When the (100) surface of In2PSb in Ima2 (10.9 Å film) is calculated with HSE06, the calculated band gap is 1.2 eV.